[PET-OMat-S (machine-learned potential)] Ir7In in Fm-3m: lowest optical phonon frequency at Γ (imaginary shown as negative) = 78.60 1/cm
[HSE12s] La2Fe2Al2C in C2/m: electronic density of states near the Fermi level (within about 0.2 eV) = 0.287 states/eV per atom, Voigt–Reuss–Hill shear modulus = 46.38 GPa, Young's modulus (Voigt–Reuss–Hill average) = 115.0 GPa, Voigt-Reuss-Hill Poisson ratio ν_VRH = 0.240, polycrystalline longitudinal sound velocity = 4.893 km s⁻¹, S-wave velocity of the polycrystalline material = 2.862 km s⁻¹